Simulation summary

Compound  Symmetry  Method  Result
HfGe2  Cmcm  r2SCAN meta-GGA  minimum site-exchange energy of two unlike atoms 3.18 eV
ZnCo3Fe8O16 (zinc cobalt iron oxide)  P1, #1  r2SCAN meta-GGA  K0 191 GPa